Calculated properties

| crystal | space group | system | method | result |
|---|---|---|---|---|
| NaMg3SiAs | P4/nmm, no. 129 | - | a calculation of effective masses (r2SCAN on HSE06's structure, without spin-orbit coupling) | mean hole mass 0.50 mₑ; density-of-states mass of the electrons 0.61 mₑ; electron mass in the lightest direction 0.28 mₑ; electron mass in the heaviest direction 3.96 mₑ; electrons' distance to the next band at their edge 0.43 eV; density-of-states mass of the holes 2.54 mₑ |
| Zr2N2S | P-3m1 | - | a calculation of effective masses (r2SCAN on HSE06's structure, without spin-orbit coupling) | hole mass in the lightest direction 0.41 mₑ; hole mass in the heaviest direction 0.57 mₑ; holes' distance to the next band at their edge 1.01 eV; electrons' least distance to the next band, among the states near their edge 1.87 eV; holes' least distance to the next band, among the states near their edge 0.90 eV; mean mass of the heavier carrier in r2SCAN 0.50 mₑ |
| Ca-Mg-Pt compound CaMg2Pt2 | P4/mmm, no. 123 | - | PBEsol | phonon-limited resistivity at 300 K along the best direction 7.26 μΩ cm; ratio of the highest to the lowest resistivity by direction 1.06 |
| Ga3AsS3 | Pc, no. 7 | - | r²SCAN | density 4.00 g/cm³; energy above competing phases 7 meV/atom; cohesive energy 3.60 eV/atom |
| NO3Cl | P21, no. 4 | element: Cl | r2SCAN+rVV10 | field gradient Vzz at Cl 59.19 10²¹ V/m²; asymmetry η of the gradient at Cl 0.06; quadrupole coupling of ³⁵Cl 116.94 MHz; quadrupole resonance frequency of ³⁵Cl 58.50 MHz |
| defect chalcopyrite HgAl2Se4 | I-4, no. 82 | - | r2SCAN+rVV10 | net moment 0.0 μB/atom |
| bismuth thorium telluride (BiThTe) | P4/nmm, no. 129 | - | r²SCAN | width of the hyperbolic range of photon energy 0.84 eV; chroma C* 8; lightness L* 68; redness a* -1; yellowness b* -8; least plasma energy over polarisations 1.31 eV |
| strontium titanium niobium oxide (Sr2TiNbO6) | I4/m, no. 87 | - | r²SCAN | volume 13 Å³/atom |
| bismuth fluoride (BiF4) | Cmcm, no. 63 | - | r2SCAN+rVV10 | volume 14 Å³/atom |
| Li2Pd | P-3m1 | - | r²SCAN | net moment 0.0 μB/atom |
| Mg2TiO4 | P4122 | - | r²SCAN | net moment 0.0 μB/atom |
| sodium zinc scandium sulfide (Na2Zn5Sc2S9) | P3m1, no. 156 | - | r²SCAN | volume 20 Å³/atom |
| ZrO(SO4) | Cmc21, no. 36 | - | r2SCAN+D4 | net moment 0.0 μB/atom |
| PdSCl2 | P-1 | - | HSE06 | theoretical least direct gap 2.61 eV |
| Cu5P2 | Ibam | - | r²SCAN | net moment 0.0 μB/atom |
| LaHCl | P4/nmm, no. 129 | - | r²SCAN | net moment 0.0 μB/atom |